We ran LDA on r²SCAN+rVV10 geometries on a free-standing (001)-cut slab of Pbca TiO2 (brookite) containing 6 layers of metal atoms (indices for (a, b, c) = (9.2, 5.4, 5.1) Å, substitutional NH on O sites, 2 per 50 Å² on each side) (remark: not checked against measurements; sensitive to the arrangement of H) and found that its absolute electrostatic potential energy difference between the vacuum regions on either side of the slab is 0.01 eV.
When SiMe3Cl adsorbed on amorphous Si2N2O with 1.7 NH2, 3.4 OH and 3.4 NH per nm² (coverage 0.85 per nm², intact) is calculated with RPBE-D3//r²SCAN+rVV10 (remark: not checked against measurements; one small patch, and a learned potential made the glass; the surface is metastable, as it has a lower form), the electronic adsorption energy ΔE_ads, exothermic negative is -0.59 eV.
When the reaction Si2H6(g) + H* → SiH3* + SiH4(g) (exchange with a surface group; the molecule's Si atom gives one of its own H atoms to the leaving group, and takes the surface's) at a surface Si atom on H-covered Si(111) (1.15 nm² cell) is calculated with r²SCAN+rVV10, the ZPE(TS) − ZPE(adsorbed state) is -0.03 eV, the change in the transition-state energy on including ZPE, versus separated reactants is -0.01 eV, the change in the pre-reaction adsorption energy on including ZPE is 0.02 eV and the zero-point energy correction to the reaction energy from the separated reactants to the separated products is -0.01 eV.
When an O atom (bonded to 1 In, 1 Ga and 1 Zn; 3.79 Å from the defect) at an O vacancy (charge 0; the missing O was bonded to 2 In, 1 Ga and 1 Zn; nearest metals Ga at 2.0 Å, Zn at 2.5 Å, In at 2.6 Å, In at 2.9 Å and Zn at 3.3 Å) in amorphous InGaZnO4 of low density (4.75 g/cm³) is calculated with HSE06 on r²SCAN geometries (remark: such values missed their lab check; a learned potential made the glass), the ¹⁷O C_Q is 5.60 MHz.
We ran r²SCAN-D4//PBE0-D3(BJ) on the gas-phase reaction BMe2(hfac) → BMe2 + hfac (hfac: hexafluoroacetylacetonato) (remark: not checked against measurements) and found that its bond-breaking enthalpy at 298 K is 528.0 kJ mol⁻¹.
When the H-transfer step from adsorbed CH3CCH to the Ni(111) surface, CH3CCH* → CH3CC* + H* is calculated with rev-vdW-DF2 (remark: not checked against measurements), the ΔrE for separately adsorbed species is 0.26 eV.
We ran r²SCAN+rVV10//rev-vdW-DF2 on SiCl4/CoSi2(111) (Si-terminated) (remark: the same calculation in rev-vdW-DF2 missed its lab check on binding energies) and found that its adsorption free energy in the harmonic approximation at 200 °C and 10 Pa is 0.76 eV, its adsorption free energy in the harmonic approximation at 300 °C and 10 Pa is 0.99 eV and its adsorption free energy in the harmonic approximation at 400 °C and 10 Pa is 1.21 eV.
We ran ωB97M-V/C-PCM//B3LYP-D4 on the Si–Si cleavage step in silicon wet etching by aqueous OH⁻ with N(CH3)4⁺ (cluster model Si(SiH3)2(OH)-SiH3) (3 more waters included explicitly, 1 mol dm⁻³ etchant with its components already associated, proceeds associatively) (remark: this method missed its lab check) and found that its Gibbs free energy of activation ΔG‡ at 25 °C for the greatest climb from the reactants or any previously reached minimum is 48.0 kJ mol⁻¹ and its log10 of the Eyring rate constant per bond (s⁻¹) at 25 °C and 1 M preassociated etchant is 4.4.